Q: What does r2SCAN with HSE06 band edges give for a Rh electrode on HfO<sub>2</sub> (remark: a learned potential made the glass; doubtful)?
A: The Schottky barrier Φ<sub>p</sub> is 3.195 eV.

Q: What does r2SCAN with hybrid band edges give for the Y<sub>0.9</sub>B<sub>0.1</sub>O<sub>1.5</sub>/GaN interface (remark: a learned potential made the glass)?
A: The VBM of the semiconductor relative to the insulator is 1.298 eV.

Task: estimate the r2SCAN with HSE06 band edges result for an Al<sub>3</sub>Fe electrode on ZrO<sub>2</sub> (remark: a learned potential made the glass; doubtful).
Answer: Schottky barrier Φ<sub>p</sub> 4.311 eV

Task: estimate the r2SCAN with HSE06 band edges result for Mn3Lu on amorphous HfSiO4 (remark: a learned potential made the glass; doubtful).
Answer: Schottky barrier Φ<sub>p</sub> 5.069 eV

Q: What does r2SCAN with HSE06 band edges give for a Pb<sub>3</sub>W electrode on ZrO<sub>2</sub> (remark: a learned potential made the glass; doubtful)?
A: The Schottky barrier Φ<sub>p</sub> is 3.78 eV.

Task: estimate the r2SCAN with HSE06 band edges result for W3Re on amorphous HfSiO4 (remark: a learned potential made the glass; doubtful).
Answer: Schottky barrier Φ<sub>p</sub> 4.444 eV

Q: What does r2SCAN with HSE06 band edges give for a PdRu electrode on HfSiO<sub>4</sub> (remark: a learned potential made the glass; doubtful)?
A: The Schottky barrier Φ<sub>p</sub> is 3.959 eV.

Q: What does r2SCAN with HSE06 band edges give for a Cr<sub>3</sub>Cu electrode on Al<sub>2</sub>O<sub>3</sub> (remark: a learned potential made the glass; doubtful)?
A: The Schottky barrier Φ<sub>p</sub> is 4.304 eV.

Q: What does r2SCAN with HSE06 band edges give for a crystalline Ta<sub>3</sub>Ti electrode on ZrO<sub>2</sub>, with 7 interfacial O atoms per nm² (remark: a learned potential made the glass; doubtful)?
A: The Schottky barrier Φ<sub>p</sub> is 3.952 eV.

Q: What does r2SCAN with hybrid band edges give for the Ti<sub>0.6</sub>P<sub>0.4</sub>O<sub>2.2</sub>/4H-SiC interface (remark: a learned potential made the glass)?
A: The VBM of the semiconductor relative to the insulator is 1.979 eV.

Task: estimate the r2SCAN with hybrid band edges result for the Ca<sub>0.8</sub>Ta<sub>0.2</sub>O<sub>1.3</sub>/GaN interface (remark: a learned potential made the glass).
Answer: VBM of the semiconductor relative to the insulator 0.678 eV

Task: estimate the r2SCAN with hybrid band edges result for amorphous Ti0.6Ga0.4O1.31N0.33 on GaN (remark: a learned potential made the glass).
Answer: VBM of the semiconductor relative to the insulator 0.147 eV

Task: estimate the r2SCAN+rVV10 with HSE06 band edges result for monolayer BiOI contacted by In(001) (remark: this method failed a lab check: a barrier's change between two contacts, against spectra).
Answer: Schottky barrier Φ<sub>p</sub> 2.492 eV

Task: estimate the r2SCAN with HSE06 band edges result for a crystalline Pd<sub>3</sub>Re electrode on Al<sub>2</sub>O<sub>3</sub>, with 2 interfacial O atoms per nm² (remark: a learned potential made the glass; doubtful).
Answer: Schottky barrier Φ<sub>p</sub> 3.336 eV

Task: estimate the r2SCAN with HSE06 band edges result for crystalline W3AlN4 on amorphous Al2O3 with 2 O/nm² between them (remark: a learned potential made the glass; doubtful).
Answer: Schottky barrier Φ<sub>p</sub> 3.382 eV

Task: estimate the r2SCAN with hybrid band edges result for amorphous Ti0.7Al0.3O1.85 on GaN (remark: a learned potential made the glass).
Answer: VBM of the semiconductor relative to the insulator 1.143 eV

Q: What does r2SCAN with HSE06 band edges give for a crystalline Ti<sub>3</sub>TaC<sub>4</sub> electrode on Al<sub>2</sub>O<sub>3</sub>, with 7 interfacial O atoms per nm² (remark: a learned potential made the glass; doubtful)?
A: The Schottky barrier Φ<sub>p</sub> is 4.231 eV.

Q: What does r2SCAN with HSE06 band edges give for a largely disordered Cu<sub>3</sub>Tl electrode on ZrO<sub>2</sub>, with 2 interfacial O atoms per nm² (remark: a learned potential made the glass; doubtful)?
A: The Schottky barrier Φ<sub>p</sub> is 3.326 eV.

Q: What does r2SCAN with HSE06 band edges give for a crystalline Ni<sub>3</sub>Ru electrode on Al<sub>2</sub>O<sub>3</sub> (remark: a learned potential made the glass; doubtful)?
A: The Schottky barrier Φ<sub>p</sub> is 3.517 eV.

Task: estimate the r2SCAN with HSE06 band edges result for a crystalline Os<sub>3</sub>Zr electrode on HfO<sub>2</sub>, with 2 interfacial O atoms per nm² (remark: a learned potential made the glass; doubtful).
Answer: Schottky barrier Φ<sub>p</sub> 3.558 eV

Task: estimate the r2SCAN with HSE06 band edges result for a Cd<sub>3</sub>Al electrode on ZrO<sub>2</sub> (remark: a learned potential made the glass; doubtful).
Answer: Schottky barrier Φ<sub>p</sub> 4.211 eV

Task: estimate the r2SCAN with HSE06 band edges result for a Ti<sub>3</sub>Pt electrode on HfO<sub>2</sub> (remark: a learned potential made the glass; doubtful).
Answer: Schottky barrier Φ<sub>p</sub> 4.232 eV

Task: estimate the r2SCAN with HSE06 band edges result for a crystalline NbRu electrode on ZrO<sub>2</sub>, with 7 interfacial O atoms per nm² (remark: a learned potential made the glass; doubtful).
Answer: Schottky barrier Φ<sub>p</sub> 3.557 eV

Task: estimate the r2SCAN with HSE06 band edges result for crystalline Pt3Ni on amorphous Al2O3 with 2 O/nm² between them (remark: a learned potential made the glass; doubtful).
Answer: Schottky barrier Φ<sub>p</sub> 2.793 eV